Calculated properties

compound  space group  functional  result
Ba1 O6 Ru2 Sr1  Fm-3m, cubic  MACE-MPA-0 (machine-learned potential)  VRH shear modulus G 60.96 GPa; E_VRH 162.8 GPa; second-order elastic constant C11 230.1 GPa; second-order elastic constant C12 132.2 GPa; second-order elastic constant C44 70.56 GPa; Poisson's ratio (Voigt–Reuss–Hill average) 0.335
Ge2 S1 Se1  Pmn21, orthorhombic  rev-vdW-DF2  a-axis length 3.787 Å; b-axis lattice constant 10.82 Å; unit-cell parameter c 4.357 Å; theoretical density 4.769 g/cc; average nearest-neighbor distance 2.514 Å; minimum distance from S to its nearest neighbors 2.444 Å